Within HSE06+SOC, holes in PtP2O6 in Pmna (remark: The holes are so heavy that they may hop rather than move in bands, which the calculation assumes) is found to have a highest power factor over relaxation time (300 K) of 14 ×10¹⁰ W/(m K² s), a highest power factor over relaxation time (600 K) of 17 ×10¹⁰ W/(m K² s) and a highest power factor over relaxation time (900 K) of 17 ×10¹⁰ W/(m K² s).
Within HSE06+SOC, conduction electrons in Dion–Jacobson RbSr2Nb3O10 is found to have a highest power factor over relaxation time (300 K) of 3.9 ×10¹⁰ W/(m K² s), a highest power factor over relaxation time (600 K) of 7.6 ×10¹⁰ W/(m K² s) and a highest power factor over relaxation time (900 K) of 11 ×10¹⁰ W/(m K² s).